Computed values

crystal & space group & system & theory & remark & result & experimental value \\
\hline
Ir (112) surface & Fm-3m, no. 225 & unreconstructed, vicinal to (111) & RPBE on rescaled PBEsol geometries & not checked against measurements & E_surf 2.48 J m-2 & - \\
substrate-free Hf0.5Zr0.5O2 film 6 cation layers thick, cut parallel to the (010) plane of the antipolar Pbca crystal & - & indexed on a 10.0 × 5.2 × 5.1 Å cell, Hf and Zr in alternate planes, at -3% biaxial strain, bare & r2SCAN+rVV10 & not checked against measurements & E_surf (mean of both faces, relative to the equally strained crystal) 2.21 J m-2; formation energy from unstrained monoclinic (P21/c) bulk 645.9 meV per cation; E_rel of the parent bulk at equal strain (ref. unstrained bulk m-phase, P21/c) 96.5 meV per cation; magnitude of the vacuum-level offset between the two faces 0.02 eV & - \\
freestanding HfO2 membrane with (-111) faces and 5 cation layers, derived from the monoclinic P21/c polymorph & - & with 1 × (O replaced by 2 Cl) on each face per 44 Å² cell & LDA on r2SCAN+rVV10 geometries & not checked against measurements & E_surf (mean of both faces, relative to the crystal and free HCl and H2O at 0 K) 0.56 J m-2; total energy referenced to the monoclinic (P21/c) bulk crystal and isolated HCl and H2O at T = 0 K 152.2 meV per cation; surface reaction energy for HCl on the bare film, per O swapped for 2 Cl with H2O eliminated (negative if downhill) -2.275 eV; magnitude of the vacuum-level offset between the two faces 0.00 eV & - \\
substrate-free SnO2 film (tetragonal rutile, P42/mnm) with (100) orientation and 6 layers of cations & - & bare & PBEsol on r2SCAN+rVV10 geometries & not checked against measurements & E_surf (mean of both faces) 1.27 J m-2; energy difference ΔE relative to the bulk tetragonal rutile (P42/mnm) phase 400.7 meV per cation; magnitude of the vacuum-level offset between the two faces 0.00 eV & - \\
Pca2_1 ZrO2 (111) slab in vacuum (6 cation layers) & - & polar axis c, 1×2 cell, with 2 × (OH⁻ added on the positive face and H⁺ added on the negative face) per 92 Å² cell & PBEsol on r2SCAN+rVV10 geometries & not checked against measurements & E_surf (mean of both faces, relative to the crystal and free H2O at 0 K) 0.93 J m-2; E_rel w.r.t. monoclinic P21/c bulk and H2O(g) at 0 K 273.5 meV per cation; E_rel of the parent crystal (reference: bulk monoclinic P21/c) 52.3 meV per cation; ΔE per surface charge pair added by H2O uptake, vs. the bare slab (negative if favorable) -2.226 eV & - \\
free-standing (001) nanosheet of β-Ga2O3 (C2/m) containing 5 layers of cations & - & indexed on a 12.2 × 3.0 × 5.8 Å cell, bare & one-shot HSE06 on r2SCAN+rVV10 orbitals and geometries & not checked against measurements & E_surf (mean of both faces) 1.34 J m-2; energy relative to the bulk β (C2/m) phase 311.0 meV per cation & - \\
Al (221) surface & Fm-3m, no. 225 & unreconstructed, vicinal to (111) & DFT (PBEsol) & not checked against measurements & E_surf 1.11 J m-2 & Al (Fm-3m): mean surface energy = 0.98 J/m² (crystal-vapor) \\
NiSi2 & Fm-3m & (111) surface, outer planes as cut: Si/Si/Ni/Si at depths of 0.0/1.6/2.4/3.1 Å & rev-vdW-DF2 & not checked against measurements; in this method the crystal is unstable against its neighbouring phases & E_surf (at mid-range chemical potentials) 1.51 J m-2; E_surf (Si-poor limit) 1.50 J m-2; E_surf (Si-rich limit) 1.51 J m-2 & - \\
PtSi & Pnma & (100) surface, outer planes as cut: Pt/Pt/Si/Si at depths of 0.0/0.1/1.0/1.9 Å, axes: 5.7 × 3.6 × 6.0 Å & r2SCAN+rVV10//rev-vdW-DF2 & not checked against measurements & E_surf (at mid-range chemical potentials) 2.22 J m-2 & - \\
NbAl3 (101) surface & I4/mmm, no. 139 & outer planes as cut: Al/Nb/Al/Al at depths of 0.0/0.9/1.8/2.6 Å, axes: 3.8 × 3.8 × 8.6 Å & r2SCAN+rVV10//rev-vdW-DF2 & not checked against measurements & E_surf (at mid-range chemical potentials) 2.75 J m-2 & - \\
unsupported monoclinic θ-Al2O3(100) film (C2/m, 6 cation layers) & - & indexed on a 11.8 × 2.9 × 5.6 Å cell, 2×1 cell, with 1 × (O replaced by 2 F) on each face per 33 Å² cell & one-shot HSE06 on r2SCAN+rVV10 orbitals and geometries & not checked against measurements & E_surf (mean of both faces, relative to the crystal and free HF and H2O at 0 K) 0.38 J m-2; energy relative to the bulk α (corundum, R-3c) phase and free HF and H2O at 0 K 109.3 meV per cation; energy of the crystal that it was cut from relative to the bulk α (corundum, R-3c) phase 45.1 meV per cation; surface reaction energy for HF on the bare film, per O swapped for 2 F with H2O eliminated (negative if downhill) -0.605 eV; ionization energy shift with respect to the bare film (referenced to the bulk band edge, average of both faces) 2.37 eV & - \\
Al3Ta & I4/mmm & (211) surface, outer planes as cut: Al/Ta/Al/Al at depths of 0.0/0.4/0.8/1.3 Å, axes: 3.8 × 3.8 × 8.6 Å & r2SCAN+rVV10//rev-vdW-DF2 & not checked against measurements & E_surf (at mid-range chemical potentials) 2.54 J m-2 & - \\
NbSi2 (10-12) surface & P6422, no. 181 & outer planes as cut: NbSi/Nb/NbSi/Si at depths of 0.0/0.5/0.9/1.3 Å & rev-vdW-DF2 & not checked against measurements & E_surf (at mid-range chemical potentials) 2.96 J m-2; E_surf (Si-poor limit) 2.85 J m-2; E_surf (Si-rich limit) 3.08 J m-2 & - \\
IrSi (101) surface & Pnma, no. 62 & outer planes as cut: Si/Si/Ir2/Ir at depths of 0.0/0.5/0.7/2.4 Å, axes: 5.6 × 3.3 × 6.3 Å & optB88-vdW//rev-vdW-DF2 & not checked against measurements & E_surf 2.05 J m-2 & - \\
free-standing (101)-oriented anatase TiO2 film (I41/amd, 5 cation layers thick) & - & bare & one-shot HSE06 on r2SCAN+rVV10 orbitals and geometries & not checked against measurements & E_surf (mean of both faces) 0.58 J m-2 & - \\
NiAl & Pm-3m, no. 221 & (6 5 -1)-oriented surface, unreconstructed, vicinal to (110) & LDA on rescaled PBEsol geometries & not checked against measurements & E_surf 2.04 J m-2 & - \\
CuAl (111) surface & C2/m, no. 12 & outer planes as cut: Cu/Al/Al/Cu2 at depths of 0.0/0.7/0.8/1.1 Å, axes: 12.1 × 4.1 × 6.9 Å & r2SCAN+rVV10//rev-vdW-DF2 & not checked against measurements & E_surf 1.86 J m-2 & - \\
ScSi (130) surface & Cmcm, no. 63 & outer planes as cut: Si/Sc/Sc/Si at depths of 0.0/0.4/0.8/1.2 Å, axes: 4.0 × 9.9 × 3.7 Å & r2SCAN+rVV10//rev-vdW-DF2 & not checked against measurements & E_surf 1.89 J m-2 & - \\
RhSi (111) surface & Pnma, no. 62 & outer planes as cut: Si/Rh/Si2/Rh at depths of 0.0/0.2/0.3/0.4 Å, axes: 5.6 × 3.1 × 6.4 Å & rev-vdW-DF2 & not checked against measurements & E_surf (at mid-range chemical potentials) 1.88 J m-2; E_surf (Si-poor limit) 2.06 J m-2; E_surf (Si-rich limit) 1.69 J m-2 & - \\
RuAl (111) surface & Pm-3m, no. 221 & outer planes as cut: Ru/Al/Ru/Al at depths of 0.0/0.9/1.7/2.6 Å & rev-vdW-DF2 & not checked against measurements & E_surf (at mid-range chemical potentials) 3.55 J m-2; E_surf (Al-poor limit) 3.45 J m-2; E_surf (Al-rich limit) 3.66 J m-2 & - \\